crystal	symmetry	method	result
tetragonal Hf₃Nb₇Cu₄ intermetallic	No. 123	DFT-r2SCAN	mass density 10.06 g/cm³; energy relative to competing phases 29 meV atom⁻¹; cohesive energy of the solid 5.76 eV/atom; DOS at EF 1.06 per eV per atom
rhombohedral Al₂P₂SSi₄Zn	No. 160	DFT-r2SCAN	mass density 2.66 g/cm³; energy relative to competing phases 54 meV atom⁻¹; cohesive energy of the solid 4.15 eV/atom
tetragonal As₄Ca₄FNa₅O₁₆	No. 82	DFT-r2SCAN	mass density 3.59 g/cm³; energy relative to competing phases 21 meV atom⁻¹; cohesive energy of the solid 4.71 eV/atom
orthorhombic B₃CaO₇Sc	No. 35	DFT-r2SCAN	mass density 3.62 g/cm³; energy relative to competing phases 12 meV atom⁻¹; cohesive energy of the solid 6.78 eV/atom